Formula; Symmetry; Case; Method; Remark; Result
single Ga adatom on the Ir(111) surface; -; -; transition-state theory on PBEsol with r2SCAN+rVV10's prefactor; "the same calculation in r2SCAN+rVV10 missed its lab check on barriers; only a scale, as the barrier is under 3 kT"; rate per path of hopping in the easiest direction (400 °C) 2.1e+11 s⁻¹
Zn₂SnO₄ (P₄₁₂₂) doped with 3.1×10^21 cm^-3 Zr on Sn sites (25% substitution); -; regularly spaced neutral dopants, constrained to the pristine r2SCAN cell, no SO coupling; TASK on r2SCAN geometries; not checked against measurements; number of free carriers per dopant in the host's bands 0.00
amorphous In-Ga-Zn-O (In:Ga:Zn = 1:3:6); -; "Zn atom (bonded to 4 O; to 5 O without the defect; 2.52 Å from the defect) at an O vacancy (charge +2; the missing O was bonded to 2 Ga and 1 Zn; nearest metals Ga at 2.0 Å, Zn at 2.5 Å, Zn at 3.1 Å, Ga at 3.2 Å and Zn at 3.4 Å)"; r2SCAN; "not checked against measurements; a learned potential made the glass; includes a lasting rearrangement of the glass; without the cell's charged background, about 0.2 eV higher per unit of positive charge; with the core hole its sign may differ"; "initial-state Zn 1s binding-energy shift (relative to its element's mean in the defect-free film) 0.12 eV; initial-state Zn 1s binding-energy shift (relative to the same atom without the defect) 0.45 eV"
W on Ga's site with added H near the interface of amorphous Al2O3 on β-Ga2O3(-201); -; 2.3 Å inside β-phase Ga₂O₃ from interface #1; r2SCAN; "one site in one model; a metastable level in HSE06; the passivant doesn't stay bonded at the defect; its depth differs with its charge; not checked against measurements"; transition level above valence band of β-Ga2O3 (+1/0) 2.92 eV
anatase TiO₂; I4₁/amd; pair made of O-site F and O-site N, charge +1, spin 1/2, about Cs symmetry, nucleus: O with 3 Ti at 1.91 to 2.00 Å, 2.75 Å from the atom with the most spin, mean of 2 alike; DD-PBE0 on HSE06 geometries; this charge is never the stable one; "isotropic ¹⁷O hyperfine coupling a -10.6 MHz; axial ¹⁷O hyperfine coupling b (A∥ = a + 2b) -6.28 MHz; quadrupole coupling eQVzz/h of ¹⁷O 0.89 MHz; net spin on the atom (in its Voronoi cell) 0.038 electrons"
indium zinc oxide (amorphous, 1 In per 1 Zn); -; O atom (bonded to 2 In and 1 Zn at 1.94 to 2.21 Å), pristine, quenched model 6; LAK on r2SCAN geometries; "such values missed their lab check; a learned potential made the glass"; quadrupole coupling C_Q of ¹⁷O 3.89 MHz
amorphous HfO₂ on an amorphous InGa₃Zn₂O₈ substrate; -; "O atom (bonded to 1 Ga at 1.90 Å and 2 Hf at 2.01 to 2.05 Å; 0.7 Å into the amorphous HfO2 from the interface) in a stack"; r2SCAN ΔSCF on HSE06 geometries; "atoms' shifts narrowly missed their lab check; one small model of the interface"; core-level O 1s binding-energy shift (relative to the mean line inside the amorphous HfO2) 0.93 eV
bare TiN(100); -; ordered monolayer of the amine C4H11N (R-NH2 → RNH2*, R = butyl), 3.74 molecules per nm², 1 per cell; optB88-vdW on rev-vdW-DF2 geometries; not checked against measurements; reaction energy per molecule (from the uncoated surface and the gas, negative if favourable) -1.29 eV
one CO2 molecule on free-standing monolayer h-BN with a triangular 16-atom hole (ten B and six N) whose 12 rim atoms are replaced by O; -; the relaxed defect's two sides differ, and one is called the upper; rev-vdW-DF2 on r2SCAN+rVV10 geometries; r2SCAN+rVV10 missed its lab check on the few such cases measured; adsorption energy (in its physisorption well on the way in from above, negative if bound) -0.239 eV
short-circuited TiN(111)/wz-Al₀.₆₇Sc₀.₃₃N(0001)/TiN(111) heterostructure with each electrode terminated by its Ti plane; -; d = 8 cation planes, chain-ordered alloy, rock-salt TiN strained to the film, ideal abrupt interfaces, one domain, Ta for the metal of the first electrode plane at the top interface, polarized toward the top interface; r2SCAN+rVV10; "not checked against measurements; the electrode is strained by up to 5.6%"; shift of the top interface's electron barrier from the unmodified interface's -0.23 eV
monoclinic ZrO₂; P2₁/c; pair made of O-site N and Zr-site Si, minimum-energy configuration at every charge state; r2SCAN; not checked against measurements; "lowest principal value of the elastic dipole (positive if it expands the crystal) (charge -1, Fermi level at the valence band top) -3.6 eV; middle principal value of the elastic dipole (positive if it expands the crystal) (charge -1, Fermi level at the valence band top) 3.7 eV; highest principal value of the elastic dipole (positive if it expands the crystal) (charge -1, Fermi level at the valence band top) 10.2 eV"
diamond (C); -; pair made of a substitutional Ge impurity and a substitutional O impurity, charge -2, Cs symmetry, local vibrational mode: the only one found about its light atoms, mainly a stretch of C-O; r2SCAN; -; "share of the mode's kinetic energy (on the defect's O) 0.50; share of the mode's kinetic energy (on a C 1.26 Å from the defect's O) 0.47; angle of the motion from a ⟨111⟩ direction (for the defect's O) 1 degrees"
SiO₂-covered 4H-SiC(112̄0); -; "C atom (bonded to 4 Si at 1.85 to 2.15 Å; 3.0 Å from the defect's centre; 3.8 Å into the 4H-SiC from the interface) at a C vacancy (charge -2; 6.9 Å into the 4H-SiC from the interface) in a stack"; r2SCAN ΔSCF on HSE06 geometries; "atoms' shifts narrowly missed their lab check; one small model of the interface"; core-level C 1s binding-energy shift (relative to the same atom without the defect) -1.48 eV
initially unpassivated InP(110) with bromine adsorbed to an areal density of 5.4 atoms/nm²; -; reaction Br(g) → Br(surface), lateral cell area of 1.47 nm²; RPBE//r2SCAN+rVV10; "r2SCAN+rVV10 missed its lab check on metals; a rebuilt layer, which a real surface needn't reach"; mean reaction energy (from zero up to this coverage) -2.35 eV
H_i near the a-Y₂O₃/a-SiO₂ interface; -; 5.6 Å deep in a-Y₂O₃ from interface 2, 1 O + 1 Y bonded in charge state +1, 4 Y bonded in charge state -2; HSE06; one site in one model; "net spin moment (charge state +1) 0.00 μB; length of the H atom's shortest bond, to O (charge state +1) 0.966 Å; intrinsic atomic orbital (IAO) charge of the H atom (charge state +1) 0.35 e"
indium gallium oxide (amorphous, 1 In per 1 Ga); -; "Ga atom (bonded to 5 O; 3.17 Å from the defect) at an O vacancy (charge +2; the missing O was bonded to 1 In and 2 Ga; nearest metals Ga at 1.7 Å, Ga at 1.8 Å, In at 2.1 Å, Ga at 2.9 Å and Ga at 3.2 Å)"; r2SCAN; "such values missed their lab check; a learned potential made the glass; includes a lasting rearrangement of the glass; the sign means little, as η is near 1"; "quadrupole coupling C_Q of ⁷¹Ga -12.4 MHz; field-gradient asymmetry η 0.96"
2H-AlN; -; pair made of N-site S and Al-site Zn, minimum-energy configuration at every charge state; HSE06; not checked against measurements; "relaxation volume (charge +1, Fermi level at the valence band top) 15.3 Å³; relaxation volume (charge +1, Fermi level at the conduction band bottom) 22.3 Å³; slope of the formation energy with tensile biaxial strain in the (001) plane (charge +1, Fermi level at the valence band top) -255 meV/%; slope of the formation energy with tensile strain under uniaxial stress along [100] (charge +1, Fermi level at the valence band top, minimum over orientations) -101 meV/%; slope of the formation energy with tensile strain under uniaxial stress along [100] (charge +1, Fermi level at the valence band top, maximum over orientations) -85 meV/%"
gas-phase protolysis SiH3N(CH3)2 + HN(CH3)2 → SiH2(N(CH3)2)2 + H2; -; -; transition-state theory with Eckart tunneling on PW6B95-D3(BJ)//ωB97X-D3(BJ); the same calculation in ωB97M-V missed its lab check on rates; "log10 of the rate constant in cm³ molecule⁻¹ s⁻¹ (100 °C, high-pressure limit) -31.7; log10 of the rate constant in cm³ molecule⁻¹ s⁻¹ (200 °C, high-pressure limit) -28.4; log10 of the rate constant in cm³ molecule⁻¹ s⁻¹ (300 °C, high-pressure limit) -26.1; log10 of the rate constant in cm³ molecule⁻¹ s⁻¹ (400 °C, high-pressure limit) -24.5"
gadolinium-doped HfO₂, antipolar orthorhombic phase (Pbca), 12.5% of cation sites doped, 3.12% of oxygen sites vacant as compensation; -; +2% biaxial strain relative to the polar phase's (001) plane, lowest-energy orientation for this phase, one Hf₂₈Gd₄O₆₂ SQS cell; r2SCAN+rVV10; -; "effective coordination number of Gd 6.7; mean bond length of Gd 2.327 Å; effective coordination number of Hf 6.6; mean bond length of Hf 2.137 Å; effective coordination number of O 3.3; mean bond length of O 2.148 Å"
MoSi2; I4/mmm; In migration by the vacancy mechanism, on Si's site, paired with a vacancy of Si; PBEsol on r2SCAN geometries; "not checked against measurements; may not be converged with the cell's size"; solute-vacancy binding energy (positive if they attract) 0.24 eV
antipolar orthorhombic (Pbca) ZrO2 with Ga on 6.25% of the cation sites and compensating vacancies on 1.56% of the O sites; -; clamped to the polar phase's (111) plane at +1% biaxial strain, in its own lowest orientation, one quasi-random Zr30Ga2O63 cell; r2SCAN+rVV10; -; "mean Bader charge of Ga 2.00 e; mean Bader charge of Zr 2.69 e; mean Bader charge of O -1.34 e"
RhAl; Pm3̄m; La in solid solution, chemical potentials bounded by the elemental phases or spontaneous vacancy formation, competing compounds not considered; r2SCAN; "this method missed its lab check; may not be converged with the cell's size; this route is in doubt"; "equilibrium activation energy of diffusion by Rh vacancies, from its most stable site (Rh-rich) 9.06 eV; equilibrium activation energy of diffusion by Rh vacancies, from its most stable site (Al-rich) 3.71 eV"
vapor-phase elimination of atomic Cl from BCl₂(NC₄H₈) to give BCl(NC₄H₈); -; ligand: pyrrolidino; PBE0-D3(BJ)//ωB97X-D3(BJ); not checked against measurements; bond dissociation energy at 0 K 5.13 eV
Co; P6₃/mmc; interstitial C atom, FM order, CH₄/H₂ atmosphere with 1 bar of each gas, with compound formation suppressed; r2SCAN on rescaled RPBE geometries; "the same calculation in RPBE missed its lab check on heats of solution; this functional tends to overestimate metals' moments"; "log10 of the solubility in C atoms per host atom (100 °C) -23.3; log10 of the solubility in C atoms per host atom (400 °C) -10.6; log10 of the solubility in C atoms per host atom (800 °C) -4.5"